First-principles data

Within DFT (r2SCAN), Pd3Ti2Zr in P4/mmm, No. 123 is found to have an electric field gradient V_zz at Zr of -7.44 ×10²¹ V/m², a (V_xx − V_yy)/V_zz at the Zr site of 0.00, a magnitude of the Zr quadrupole coupling constant of 31.7 MHz, a highest nuclear quadrupole resonance frequency of zirconium of 9.50 MHz, an electric field gradient V_zz at Ti of 0.88 ×10²¹ V/m² and a (V_xx − V_yy)/V_zz at the Ti site of 0.00.
Within DFT (r2SCAN), Cu3Se2F2 in P21/c, No. 14 is found to have an avg. Bader charge (Cu) of 0.79 e, an avg. Bader charge (Se) of -0.44 e and an avg. Bader charge (F) of -0.75 e.